First-principles data

Crystal  Method  Computed widest gap near the Fermi level [eV]  Computed gap between filled and empty levels [eV]  observed
CaIrO3-type MgSiO₃  revPBE0  7.907  7.907  MgSiO3 (enstatite, Pbca): band gap 8.8 eV (300 K, normal-incidence specular reflectance)